DFT results

With r2SCAN+rVV10, we obtain for antipolar orthorhombic (Pbca) Hf0.5Zr0.5O2 with Er on 6.25% of the cation sites and compensating vacancies on 1.56% of the O sites (clamped to the polar phase's (111) plane at +2% biaxial strain, in its own lowest orientation, one quasi-random Hf15Zr15Er2O63 cell) an average QTAIM atomic charge of Er of 2.21 e, an average QTAIM atomic charge of Hf of 2.73 e, an average QTAIM atomic charge of Zr of 2.69 e and an average QTAIM atomic charge of O of -1.36 e.